{"compound": "ZnO:V (P63mc, [V] = 2.6×10²¹ cm⁻³, 6.25% of Zn sites)", "system": "neutral dopants on a regular lattice, r2SCAN cell of the dopant-free crystal, SOC off", "method": "HSE06 on r2SCAN geometries", "remark": "not checked against measurements; unreliable, as the coarse k-mesh may polarize the carriers falsely", "minority-spin VBM minus majority-spin VBM [eV]": 0.016, "minority-minus-majority spin splitting of the conduction band minimum (CBM) [eV]": 0.138}